Crystal, Symmetry, System, Functional, Result
Tl₄MnSnF₁₂, R3̄m, at 6 GPa, DFT (PBEsol), (V − V_0)/V_0 -15.47 %
Hf3AlC, Cmcm, -, r2SCAN meta-GGA, enthalpy of formation -0.71 eV atom⁻¹